{"formula": "reaction MoH2Cp2* → MoH2(cyclo[CCHCHCHCH])(Cp)* + H* on Mo(110) precovered with 4.6 NH per nm²", "case": "periodic surface cell of 1.75 square nanometres", "xc": "r2SCAN+rVV10//rev-vdW-DF2", "remark": "the same calculation in rev-vdW-DF2 missed its lab check on clean surfaces' barriers", "activation barrier from the adsorbed reactant [eV]": 1.19, "energy of the transition state relative to the gas-phase reactant [eV]": -3.01}